Simulation summary

DFT-r2SCAN run on B7HoMo3 (Pnma) finished: Ho 5d partial density of states at the Fermi level per eV per Ho atom = 0.18, Mo 4d partial density of states at the Fermi level per eV per Mo atom = 0.57, B 2p partial density of states at the Fermi level per eV per B atom = 0.085
DFT-r2SCAN run on Co3Ga16Sc4 (P4/mmm) finished: Sc 3d partial density of states at the Fermi level per eV per Sc atom = 0.25, Co 3d partial density of states at the Fermi level per eV per Co atom = 0.33, Ga 4s partial density of states at the Fermi level per eV per Ga atom = 0.018, Ga 4p partial density of states at the Fermi level per eV per Ga atom = 0.10
DFT-r2SCAN run on AuHg2Na8 (C2/m) finished: Au 5d partial density of states at the Fermi level per eV per Au atom = 0.022, Hg 5d partial density of states at the Fermi level per eV per Hg atom = 0.006
DFT-r2SCAN run on MnPd4V (Pmmm) finished: V 3d partial density of states at the Fermi level per eV per V atom = 1.46, Mn 3d partial density of states at the Fermi level per eV per Mn atom = 0.26, Pd 4d partial density of states at the Fermi level per eV per Pd atom = 0.29
DFT-r2SCAN run on CrRh6Zn (P4/mmm) finished: Cr 3d partial density of states at the Fermi level per eV per Cr atom = 1.05, Rh 4d partial density of states at the Fermi level per eV per Rh atom = 1.10, Zn 3d partial density of states at the Fermi level per eV per Zn atom = 0.033
DFT-r2SCAN run on AgAu3Y2 (P4mm) finished: Y 4d partial density of states at the Fermi level per eV per Y atom = 0.57, Ag 4d partial density of states at the Fermi level per eV per Ag atom = 0.020, Au 5d partial density of states at the Fermi level per eV per Au atom = 0.034
DFT-r2SCAN run on Co3Ge5Sc2 (C2/c) finished: Sc 3d partial density of states at the Fermi level per eV per Sc atom = 0.45, Co 3d partial density of states at the Fermi level per eV per Co atom = 0.54, Ge 4s partial density of states at the Fermi level per eV per Ge atom = 0.017, Ge 4p partial density of states at the Fermi level per eV per Ge atom = 0.15
DFT-r2SCAN run on Zr10Al6O (P-31m) finished: Zr 4d partial density of states at the Fermi level per eV per Zr atom = 1.02, Al 3p partial density of states at the Fermi level per eV per Al atom = 0.46, O 2p partial density of states at the Fermi level per eV per O atom = 0.094
DFT-r2SCAN run on IrMgNi2 (Cmmm) finished: Ni 3d partial density of states at the Fermi level per eV per Ni atom = 0.96, Ir 5d partial density of states at the Fermi level per eV per Ir atom = 1.13
r2SCAN+rVV10 run on Ca3Pd2Sb4 (C2/m) finished: Ca 3d partial density of states at the Fermi level per eV per Ca atom = 0.26, Pd 4d partial density of states at the Fermi level per eV per Pd atom = 0.31, Sb 5s partial density of states at the Fermi level per eV per Sb atom = 0.042, Sb 5p partial density of states at the Fermi level per eV per Sb atom = 0.47
DFT-r2SCAN run on Pd14ScY (P4/mmm) finished: Y 4d partial density of states at the Fermi level per eV per Y atom = 0.16, Sc 3d partial density of states at the Fermi level per eV per Sc atom = 0.16, Pd 4d partial density of states at the Fermi level per eV per Pd atom = 0.82
DFT-r2SCAN run on Sc2SnZn16 (R3m) finished: Sc 3d partial density of states at the Fermi level per eV per Sc atom = 0.78, Zn 3d partial density of states at the Fermi level per eV per Zn atom = 0.006, Sn 5s partial density of states at the Fermi level per eV per Sn atom = 0.035, Sn 5p partial density of states at the Fermi level per eV per Sn atom = 0.17
DFT-r2SCAN run on Fe9Nb2Sc (R-3m) finished: Sc 3d partial density of states at the Fermi level per eV per Sc atom = 0.23, Nb 4d partial density of states at the Fermi level per eV per Nb atom = 1.00, Fe 3d partial density of states at the Fermi level per eV per Fe atom = 0.38
DFT-r2SCAN run on CoNi4Zn3 (P4/mmm) finished: Co 3d partial density of states at the Fermi level per eV per Co atom = 0.85, Ni 3d partial density of states at the Fermi level per eV per Ni atom = 0.50, Zn 3d partial density of states at the Fermi level per eV per Zn atom = 0.011
DFT-r2SCAN run on BaO8Ta5 (P4/m) finished: Ba 5d partial density of states at the Fermi level per eV per Ba atom = 0.025, Ta 5d partial density of states at the Fermi level per eV per Ta atom = 0.27, O 2p partial density of states at the Fermi level per eV per O atom = 0.033
DFT-r2SCAN run on SeSiZr (P4/nmm) finished: Zr 4d partial density of states at the Fermi level per eV per Zr atom = 0.15, Si 3p partial density of states at the Fermi level per eV per Si atom = 0.046, Se 4p partial density of states at the Fermi level per eV per Se atom = 0.033
DFT-r2SCAN run on AmBa2O6Os (Fm-3m) finished: Ba 5d partial density of states at the Fermi level per eV per Ba atom = 0.009, Am 6d partial density of states at the Fermi level per eV per Am atom = 0.043, Am 5f partial density of states at the Fermi level per eV per Am atom = 0.43, Os 5d partial density of states at the Fermi level per eV per Os atom = 0.19, O 2p partial density of states at the Fermi level per eV per O atom = 0.019
DFT-r2SCAN run on Co2Gd2I (P-6m2) finished: Gd 5d partial density of states at the Fermi level per eV per Gd atom = 1.13, Gd 4f partial density of states at the Fermi level per eV per Gd atom = 0.028, Co 3d partial density of states at the Fermi level per eV per Co atom = 1.09, I 5p partial density of states at the Fermi level per eV per I atom = 0.047
DFT-r2SCAN run on face-centered tetragonal In finished: In 5s partial density of states at the Fermi level per eV per In atom = 0.13, In 5p partial density of states at the Fermi level per eV per In atom = 0.27
DFT-r2SCAN run on GdFeSi (P4/nmm) finished: Gd 5d partial density of states at the Fermi level per eV per Gd atom = 0.42, Gd 4f partial density of states at the Fermi level per eV per Gd atom = 0.022, Fe 3d partial density of states at the Fermi level per eV per Fe atom = 0.63, Si 3p partial density of states at the Fermi level per eV per Si atom = 0.29
DFT-r2SCAN run on Co3Ni (P4/mmm) finished: Co 3d partial density of states at the Fermi level per eV per Co atom = 0.64, Ni 3d partial density of states at the Fermi level per eV per Ni atom = 0.63
r2SCAN+rVV10 run on Pt2Bi2Te (P21/m) finished: Pt 5d partial density of states at the Fermi level per eV per Pt atom = 0.29, Bi 6s partial density of states at the Fermi level per eV per Bi atom = 0.028, Bi 6p partial density of states at the Fermi level per eV per Bi atom = 0.43, Te 5s partial density of states at the Fermi level per eV per Te atom = 0.020, Te 5p partial density of states at the Fermi level per eV per Te atom = 0.52
DFT-r2SCAN run on InMgN2Zr4 (P-6m2) finished: Zr 4d partial density of states at the Fermi level per eV per Zr atom = 0.84, In 5s partial density of states at the Fermi level per eV per In atom = 0.028, In 5p partial density of states at the Fermi level per eV per In atom = 0.17, N 2p partial density of states at the Fermi level per eV per N atom = 0.062
DFT-r2SCAN run on AsGeLaRu2 (I4mm) finished: As 4p partial density of states at the Fermi level per eV per As atom = 0.17
DFT-r2SCAN run on HfNbTi6 (Amm2) finished: Hf 5d partial density of states at the Fermi level per eV per Hf atom = 0.76, Ti 3d partial density of states at the Fermi level per eV per Ti atom = 0.93, Nb 4d partial density of states at the Fermi level per eV per Nb atom = 0.66
r2SCAN+rVV10 run on AlBa2SnTe5 (Cmc21) finished: Ba 5d partial density of states at the Fermi level per eV per Ba atom = 0.11, Al 3p partial density of states at the Fermi level per eV per Al atom = 0.065, Sn 5s partial density of states at the Fermi level per eV per Sn atom = 0.67, Sn 5p partial density of states at the Fermi level per eV per Sn atom = 0.14, Te 5s partial density of states at the Fermi level per eV per Te atom = 0.006, Te 5p partial density of states at the Fermi level per eV per Te atom = 0.38
DFT-r2SCAN run on Au2Hf3Zn4 (C2/m) finished: Hf 5d partial density of states at the Fermi level per eV per Hf atom = 1.32, Au 5d partial density of states at the Fermi level per eV per Au atom = 0.11, Zn 3d partial density of states at the Fermi level per eV per Zn atom = 0.017
DFT-r2SCAN run on La2Ru2Si2C (C2/m) finished: La 5d partial density of states at the Fermi level per eV per La atom = 0.46, La 4f partial density of states at the Fermi level per eV per La atom = 0.064, Ru 4d partial density of states at the Fermi level per eV per Ru atom = 0.40, Si 3p partial density of states at the Fermi level per eV per Si atom = 0.24, C 2p partial density of states at the Fermi level per eV per C atom = 0.12
DFT-r2SCAN run on Mn3VZr2 (P63/mmc) finished: Zr 4d partial density of states at the Fermi level per eV per Zr atom = 0.66, V 3d partial density of states at the Fermi level per eV per V atom = 0.65, Mn 3d partial density of states at the Fermi level per eV per Mn atom = 0.49
DFT-r2SCAN run on GaLaSn (Cc) finished: La 5d partial density of states at the Fermi level per eV per La atom = 0.089, La 4f partial density of states at the Fermi level per eV per La atom = 0.021, Ga 4s partial density of states at the Fermi level per eV per Ga atom = 0.004, Ga 4p partial density of states at the Fermi level per eV per Ga atom = 0.040, Sn 5s partial density of states at the Fermi level per eV per Sn atom = 0.004, Sn 5p partial density of states at the Fermi level per eV per Sn atom = 0.027
DFT-r2SCAN run on TiCuZn2 (F-43m) finished: Ti 3d partial density of states at the Fermi level per eV per Ti atom = 1.23, Cu 3d partial density of states at the Fermi level per eV per Cu atom = 0.12, Zn 3d partial density of states at the Fermi level per eV per Zn atom = 0.012
DFT-r2SCAN run on La2Pt3GeSi4 (P-4m2) finished: La 5d partial density of states at the Fermi level per eV per La atom = 0.39, La 4f partial density of states at the Fermi level per eV per La atom = 0.089, Pt 5d partial density of states at the Fermi level per eV per Pt atom = 0.15, Ge 4s partial density of states at the Fermi level per eV per Ge atom = 0.044, Ge 4p partial density of states at the Fermi level per eV per Ge atom = 0.11, Si 3p partial density of states at the Fermi level per eV per Si atom = 0.25